{"compound": "Fe5Ni7 intermetallic", "space_group": "C2/m, No. 12", "system": "(100) surface plane, 10.5 Å thick", "method": "HSE", "vacuum work function [eV]": 4.32}